LDA predicts that a (110)-oriented CsCl-type ZrPd surface has a vacuum work function of 3.93 eV.
r2SCAN gives the (111) face of Fe₁₀AlB₃ (iron aluminum boride) (#225) a vacuum work function of 4.06 eV.
r2SCAN+rVV10 gives the (11-20) face of Co₃Ga₂Ge₂ (cobalt gallium germanide) (#166) (treated as non-magnetic) a vacuum work function of 4.80 eV.
r2SCAN predicts that a (111)-oriented L12 Pt₃Ga surface has a vacuum work function of 5.06 eV.
r2SCAN predicts that a (11-20)-oriented intermetallic Fe₂Al surface (#164) has a vacuum work function of 4.66 eV.
r2SCAN predicts that a (100)-oriented orthorhombic Ni₃Sb surface (treated as non-magnetic) has a vacuum work function of 4.72 eV.
r2SCAN predicts that the (010) face of ScHf₂Sb (scandium hafnium antimonide) (#63) has a vacuum work function of 2.79 eV.
r2SCAN predicts that the (011) surface of Y2Ru2Ga (Immm) has a vacuum work function of 3.79 eV.